First-principles data

Q: What does MS0 give for RhClI2 (space group C2/m)?
A: The hole mass (harmonic mean over directions) is 1.490 m_e.

Task: estimate the optB88-vdW result for the (110) surface of BiPdCa (space group F-43m) (d_slab = 4.7 Å).
Answer: calculated band gap 0.00 eV

Task: estimate the HSE06 result for MoW3Ge2Si6 (space group C2/m).
Answer: bulk modulus 227 GPa

Q: What does HSE06+D3 give for Sn3S4Se2 (space group R3)?
A: The lattice constant a is 6.412 Å, the lattice constant c is 18.61 Å, the density is 4.830 g/cm³, the mean distance to the nearest neighbour is 2.586 Å and the mean spacing of the layers is 6.203 Å.